- a-InGaZnO4 cooled at a rate of 270 × 10¹² K/s, O atom (bonded to 2 In and 1 Ga at 1.82 to 2.09 Å), melt-quench model no. 8, without defects: LAK on r2SCAN geometries (remark: such values missed their lab check; a learned potential made the glass) ¹⁷O NMR quadrupolar coupling parameter C_Q 5.35 MHz
- amorphous mixed oxide of indium, gallium and zinc in the atomic proportions 4:1:1, O atom (bonded to 4 In; 3.49 Å from the defect) at interstitial H (charge -1; as H on metal; nearest metals In at 1.8 Å, In at 2.0 Å, In at 2.9 Å, In at 3.0 Å and Ga at 3.0 Å): LAK on r2SCAN geometries (remark: such values missed their lab check; a learned potential made the glass; usually not the lowest form at this charge) ¹⁷O NMR quadrupolar coupling parameter C_Q -2.66 MHz
- amorphous In-Ga-Zn oxide (In:Ga:Zn = 4:2:3), O atom (bonded to 4 In; 3.74 Å from the defect) at an O vacancy holding one H (charge -1; as H on metal; the missing O was bonded to 1 In, 1 Ga and 2 Zn; nearest metals In at 1.4 Å, In at 2.1 Å, In at 2.1 Å, Zn at 3.0 Å and Ga at 3.4 Å): HSE06 on r2SCAN geometries (remark: such values missed their lab check; a learned potential made the glass; metals trap two of the electrons, and in HSE06 such forms are almost never as stable as charge +1) ¹⁷O NMR quadrupolar coupling parameter C_Q -1.85 MHz
- amorphous mixed oxide of indium, gallium and zinc in the atomic proportions 5:1:3, O atom (bonded to 2 In and 1 Zn at 1.91 to 2.09 Å), melt-quench model no. 4, without defects: LAK on r2SCAN geometries (remark: such values missed their lab check; a learned potential made the glass) ¹⁷O NMR quadrupolar coupling parameter C_Q 3.80 MHz
- amorphous InZnO_x (In/Zn = 1/3), O atom (bonded to 2 In and 2 Zn; 3.18 Å from the defect) at an O vacancy holding one H (charge +1; as H on metal; the missing O was bonded to 2 In and 2 Zn; nearest metals Zn at 1.8 Å, In at 2.2 Å, In at 2.4 Å, Zn at 2.6 Å and Zn at 3.0 Å): LAK on r2SCAN geometries (remark: such values missed their lab check; a learned potential made the glass; the sign means little, as η is near 1) ¹⁷O NMR quadrupolar coupling parameter C_Q -2.85 MHz
- amorphous Ga-Zn oxide (Ga:Zn = 1:5), O atom (bonded to 1 Ga and 3 Zn at 1.85 to 2.05 Å), defect-free, quenched sample 2: r2SCAN with semicore states (remark: such values missed their lab check; a learned potential made the glass) ¹⁷O NMR quadrupolar coupling parameter C_Q -2.36 MHz
- amorphous mixed oxide of indium, gallium and zinc in the atomic proportions 1:1:2, O atom (bonded to 2 In and 2 Zn; 2.66 Å from the defect) at an O vacancy (charge 0; the missing O was bonded to 3 In and 1 Zn; nearest metals In at 1.8 Å, Zn at 1.8 Å, In at 2.2 Å, In at 2.9 Å and Zn at 3.7 Å): LAK on r2SCAN geometries (remark: such values missed their lab check; a learned potential made the glass) ¹⁷O NMR quadrupolar coupling parameter C_Q -2.94 MHz
- amorphous mixed oxide of indium, gallium and zinc in the atomic proportions 1:3:2, O atom (bonded to 1 Ga and 2 Zn; 3.19 Å from the defect) at an O vacancy holding one H (charge +1; as H on metal; the missing O was bonded to 1 In, 1 Ga and 2 Zn; nearest metals Ga at 1.8 Å, Zn at 1.9 Å, In at 2.4 Å, Zn at 2.6 Å and Ga at 3.6 Å): HSE06 on r2SCAN geometries (remark: such values missed their lab check; a learned potential made the glass) ¹⁷O NMR quadrupolar coupling parameter C_Q 4.53 MHz
- amorphous In-Zn oxide (In:Zn = 5:1), O atom (bonded to 3 In; 2.72 Å from the defect) at an O vacancy (charge +2; the missing O was bonded to 3 In and 1 Zn; nearest metals Zn at 2.5 Å, In at 2.6 Å, In at 2.7 Å, In at 2.7 Å and In at 3.0 Å): LAK on r2SCAN geometries (remark: such values missed their lab check; a learned potential made the glass) ¹⁷O NMR quadrupolar coupling parameter C_Q 3.77 MHz
- amorphous InGaO_x (In/Ga = 2/1), O atom (bonded to 3 In at 2.09 to 2.15 Å), melt-quench model no. 1, without defects: DFT-r2SCAN (remark: such values missed their lab check; a learned potential made the glass) ¹⁷O NMR quadrupolar coupling parameter C_Q 5.03 MHz, asymmetry parameter η of the electric field gradient tensor 0.60
- Ga2O3 with an amorphous structure, O atom (bonded to 3 Ga; 3.54 Å from the defect) (the higher in coupling of 2 such) at interstitial H (charge +1; as a hydroxyl; nearest metals Ga at 2.4 Å, Ga at 2.5 Å, Ga at 2.8 Å, Ga at 3.3 Å and Ga at 3.3 Å): HSE06 on r2SCAN geometries (remark: such values missed their lab check; a learned potential made the glass; includes a lasting rearrangement of the glass) ¹⁷O NMR quadrupolar coupling parameter C_Q 6.04 MHz
- amorphous mixed oxide of indium, gallium and zinc in the atomic proportions 5:1:6, O atom (bonded to 1 In and 3 Zn at 1.98 to 2.21 Å), melt-quench model no. 1, without defects: LAK on r2SCAN geometries (remark: such values missed their lab check; a learned potential made the glass) ¹⁷O NMR quadrupolar coupling parameter C_Q 3.18 MHz